| compound | space group | functional | result |
|---|---|---|---|
| Y2Pt4In3Ge | P-4m2 | r²SCAN | interband ε2 (0.5 eV) 58; interband ε2 (0.75 eV) 56; interband ε2 (1 eV) 36; interband ε2 (1.25 eV) 33; interband ε2 (1.5 eV) 26; interband ε2 (2 eV) 15 |
| C<sub>8</sub>H<sub>11</sub>N<sub>5</sub>O<sub>4</sub> | P-1 | r²SCAN+rVV10 | mean electron effective mass 8.30 electron masses |
| BiPd2F11 | I4/mcm | r²SCAN + SOC | valence spin splitting 0.00 meV; valence spin splitting coefficient α 0.00 eV Å; conduction spin splitting 0.00 meV; conduction spin splitting coefficient α 0.00 eV Å |
| NiPt<sub>3</sub> | R-3m | r²SCAN | mean Bader basin volume (Ni) 10.3 Å³; mean Bader basin volume (Pt) 15.8 Å³ |